When Ge₂ZrHfO₆ (P4/mmm) is calculated with DFT-PBEsol (remark: doubtful), the conduction-band effective mass is 0.28 m0.
When Mo₃WS₈ (Pmm2) (+1.6% (010) biaxial strain, out-of-plane dimension fixed) is calculated with rev-vdW-DF2 (remark: doubtful), the conduction-band effective mass is 0.64 m0.
When Sr₂PbO₄ (strontium orthoplumbate) (Pbam) is calculated with DFT-PBEsol, the conduction-band effective mass is 0.36 m0.
When Ga₄Al₃N₇ (R3m) is calculated with DFT (LDA), the conduction-band effective mass is 0.24 m0.